According to HSE06 (partly with r2SCAN force constants) + T-matrix, Mn on Si's site in zinc-blende GeSi (F-43m) (ordered model, neutral, 3 unpaired electrons) (remark: not checked against measurements; leaves out scattering by the defect's spin or reorientation; rough, as its electronic state depends on the k-points; the real, disordered material conducts heat much less well) has a phonon-scattering resonance frequency f_res of 1.8 THz.
At the rev-vdW-DF2 level, one Ti atom on defect-free freestanding single-layer 1H-TaS2 (where it lands, in a periodic sheet of 48 atoms) shows a work function Φ from the vacuum level on the atom's side of 5.29 eV.
According to ωB97M-V//ωB97X-D3(BJ), the gas-phase dissociative ionization e⁻ + MoH(CO) → MoH + CO⁺ + 2 e⁻ (remark: not checked against measurements) has a thermodynamic threshold energy at 0 K of 15.06 eV.
At the DFT-LDA level, Nd-substituted Pbca HfO2 (antipolar orthorhombic), Nd/(all cations) = 12.5%, compensating O vacancy site fraction = 3.12% (stress-free, one quasi-random Hf28Nd4O62 cell) (remark: not checked against measurements) shows a min(apc, bpc, cpc) of 5.038 Å, an intermediate pseudo-cubic cell parameter of 5.090 Å and a largest pseudocubic lattice parameter of 5.169 Å.
According to r2SCAN+rVV10, tricarbonyl(2,3-dimethylbutadiene)ruthenium adsorbed on hydroxylated α-Al2O3(0001), with 15.3 bridging OH per nm² (coverage 0.73 per nm², intact) has a sum of the net atomic Bader charges over the adsorbate of -0.01 e and a change in vacuum level on adsorption of 0.85 eV.
At the r²SCAN level, an O atom (bonded to 4 In; 3.05 Å from the defect) at an O vacancy holding one H (charge +1; as H on metal; the missing O was bonded to 3 In; nearest metals In at 2.0 Å, In at 2.3 Å, In at 2.4 Å, In at 3.1 Å and In at 3.6 Å) in a-In–Ga–Zn–O with cation ratio In:Ga:Zn = 10:1:1 (remark: not checked against measurements; a learned potential made the glass; without the cell's charged background, about 0.2 eV higher per unit of positive charge; with the core hole its sign may differ) shows an initial-state O 1s binding energy relative to the average for oxygen in the defect-free film of -0.11 eV and an O 1s binding energy shift without final-state effects, relative to the same atom in the absence of the defect of -0.13 eV.
At the harmonic transition-state theory on RPBE//rev-vdW-DF2 level, the reaction BF2* → BF* + F* on Mo(321) precovered with 23.4 B per nm² (1.11 nm² cell) (remark: the layer has a lower arrangement that the search missed; the barrier may be too high, as the path starts above the reactants' lowest state; the surface itself rearranges; the layer rearranges into a lower form than its reference) shows a log10 of the forward rate coefficient in s⁻¹ at 200 °C of 1.6, a log10 of the forward rate coefficient in s⁻¹ at 300 °C of 3.5 and a log10 of the forward rate coefficient in s⁻¹ at 400 °C of 4.8.
At the LAK on r2SCAN geometries level, an O atom (bonded to 1 Ga and 2 Zn; 2.96 Å from the defect) at an O vacancy (charge 0; the missing O was bonded to 2 Ga and 2 Zn; nearest metals Ga at 1.4 Å, Ga at 1.6 Å, Zn at 2.1 Å, Zn at 2.5 Å and Zn at 3.3 Å) in a-In–Ga–Zn–O with cation ratio In:Ga:Zn = 1:3:6 (remark: such values missed their lab check; a learned potential made the glass) shows a ¹⁷O NMR quadrupolar coupling parameter C_Q of 4.36 MHz.
At the PBE0-D3(BJ)//ωB97X-D3(BJ) level, the gas-phase dissociative ionization e⁻ + SnF4(thf) → SnF4⁺ + THF + 2 e⁻ (thf: tetrahydrofuran) (remark: not checked against measurements) shows a thermodynamic threshold energy at 0 K of 14.82 eV.
According to transition-state theory on rev-vdW-DF2//r2SCAN+rVV10, the reaction MoO2Cl2 → MoO2Cl* + Cl* at a full inhibitor layer of butanal (bound by butanal → C4H7O* + ½ H2; 3.8 per nm²), less one molecule per cell, on pristine Ru(0001) (1.57 nm² cell, gas at 10 Pa) (remark: not checked against measurements; the inhibitors move aside, over an unknown barrier; the product can fall back, so it assumes a further step that takes 1 s; with estimated vibrations) has a log10 of the net rate per site in s⁻¹ at 250 °C, for this reaction in the absence of competing ones of -1.9, a log10 of the net rate per site in s⁻¹ at 400 °C, for this reaction in the absence of competing ones of -1.5 and a log10 of the net rate per site in s⁻¹ at 550 °C, for this reaction in the absence of competing ones of -1.2.
According to r²SCAN, Cu at the coincidence interface of Mo(110) with β-Si3N4(0001) (one solute atom per 1.05 nm², matched at 15:2 surface cells, rotated by 19.5°, Si3N4 strained by 3.6% and 1.5%) (remark: not checked against measurements; an idealized interface, with no sites tried inside the Si3N4; the fracture surfaces are metastable; may not be fully relaxed) has a ΔE_seg^s, bulk Mo substitutional site → Mo fracture surface (negative if segregation is favored) of -0.87 eV.
At the optB86b-vdW level, a 5-layer stack of WSe2 in AbA BcB CbC BcB CaC stacking (sites lettered from the bottom, anions in capitals) (remark: not checked against measurements) shows a VBM energy with the top-side vacuum level set to zero of -5.103 eV and a conduction band minimum relative to the top vacuum level of -4.040 eV.
At the HISS level, one N atom replacing one O atom in amorphous In-Ga-Zn oxide (In:Ga:Zn atomic ratio 3:2:1) (at an O site originally bonded to Ga at 1.87 Å, Zn at 2.04 Å, Zn at 2.09 Å, In at 2.10 Å) (remark: a learned potential made the glass; not checked against measurements, and a related check on crystals missed; a single hole may be bound too weakly; one site in one model; includes a lasting rearrangement of the glass) shows a trap depth Ec − Et (0/+1) of 1.63 eV and a trap level Et − Ev (0/+1) of 1.82 eV.
According to optB88-vdW//rev-vdW-DF2, B2 adsorbed on the Rh(111) surface (remark: the same calculation in rev-vdW-DF2 missed its lab check) has an energy of formation from BH3(g) and H2(g) of -2.19 eV.
At the r2SCAN+rVV10 on r2SCAN geometries level, interstitially incorporated Li in amorphous Si2N2O (charge 0, mean over cells' lowest sites) (remark: not checked against measurements; a learned potential made the glass; an electronic state is unsure; the guest binds to a flaw of the glass in some cells; charge or spin leaves the guest in some cells) shows a formation energy in the Li-rich limit (bulk Li reference) of -1.08 eV and an E_sol (ref. free Li atom) of -2.70 eV.
At the r²SCAN level, fcc Cu Σ3(112)[1-10] symmetrical tilt grain boundary with In solute (one solute atom per 0.63 nm²) (remark: not checked against measurements) shows a surface segregation energy from a substitutional site in bulk Cu, solute left at its as-cleaved site (negative if bound) of -0.85 eV.